Computed values

Task: estimate the harmonic transition-state theory on RPBE//rev-vdW-DF2 result for CH₃C(CH)CH* → CH₃CCH* + CH* on Al/Rh-terminated RhAl(110) (remark: the saddle has no imaginary mode on a rigid slab; the barrier may be too low, as DFT didn't follow the whole path).
Answer: 200 °C forward rate constant, log10(k/s⁻¹) -0.3, 300 °C forward rate constant, log10(k/s⁻¹) 2.1, 400 °C forward rate constant, log10(k/s⁻¹) 3.8 and log10 of the reverse rate coefficient in s⁻¹ per surface site at 300 °C, for unit coverages of the reacting species 2.9

Task: estimate the harmonic transition-state theory on r2SCAN+rVV10//rev-vdW-DF2 result for the reaction Mo(PhMe)* → Mo(cyclo[C(CH2)CHCHCHCHCH])* + H* on Mo(110) (remark: the same calculation in rev-vdW-DF2 missed its lab check on barriers).
Answer: 200 °C forward rate constant, log10(k/s⁻¹) 9.0, 300 °C forward rate constant, log10(k/s⁻¹) 9.7, 400 °C forward rate constant, log10(k/s⁻¹) 10.1 and log10 of the reverse rate coefficient in s⁻¹ per surface site at 300 °C, for unit coverages of the reacting species 1.4